{"compound": "In6AlP7", "space_group": "I-4m2", "method": "MACE-MPA-0 (machine-learned potential)", "formation energy per atom [eV per atom]": -0.3}
{"compound": "Ag2TaNbO6", "space_group": "R-3", "method": "LDA", "formation energy per atom [eV per atom]": -2.2}